Simulation summary

## Ga3SbTe6 (space group R3m, No. 160)
LDA results
energy of formation: -0.16 eV/atom

## BaCo2Si2O8 (space group P1)
PBE+U results
energy of formation: -2.53 eV/atom